r²SCAN predicts that tetragonal Zr2VBi in I4/mcm has a bulk modulus of 87 GPa.
r²SCAN predicts that monoclinic InGaO in P21/c has a formation energy of -1.17 eV per atom.
r²SCAN+rVV10 gives HgV2O6 in Pbcn a shear modulus of 41 GPa and a Young's modulus of 111 GPa.
diffusion Monte Carlo on cohesion (with LDA's fixed nodes) predicts that CsCN in R3m has a cohesive energy by diffusion Monte Carlo of 4.78 eV per atom.
r²SCAN+rVV10 predicts that orthorhombic La2GaP3 in Pnma (nonmagnetic calculation) has a density of 5.25 g/cm³, a cohesive energy of 5.03 eV/atom and a states at Fermi level of 0.026 per eV per atom.
r²SCAN predicts that orthorhombic YMnScS4 in Imma has a largest atomic moment of 4.25 μB, a magnetisation of 0.00 T and a lead of parallel spins over the best other order of -6 meV per magnetic atom.
rev-vdW-DF2 gives BiTaCl8 in C2/c a formation energy of -1.30 eV per atom.
HSE06 predicts that orthorhombic Ge2SiO6 in Pnnm has a volume of 8.8 Å³ per atom.
r²SCAN+rVV10 gives MgCoS2 in P63/mmc a largest atomic moment of 2.45 μB, a magnetisation of 0.00 T and a lead of parallel spins over the best other order of -39 meV per magnetic atom.
r²SCAN+rVV10 gives orthorhombic AgZnBSe3 in Pna21 a calculated least direct gap of 1.76 eV.
r²SCAN gives orthorhombic PtHfIrO6 in Pmn21 (remark: the magnetic order is undecided) a largest atomic moment of 0.27 μB, a magnetisation of 0.02 T, a size of the spin polarisation at Fermi level of 5 % and a lead of parallel spins over the best other order of 0.0 meV per magnetic atom.
r²SCAN+U predicts that cubic ScTi3O6 in I213 has a density of 4.20 g/cm³ and an energy above competing phases of 20 meV/atom.